Calculated properties

- La2Fe2Al2C [C2/m], substitutional Lu on the La site (LuLa), 1 out of 8: DFT (PBEsol) density of electronic states g(E) within roughly 0.4 eV on either side of the Fermi level 0.755 states/eV per atom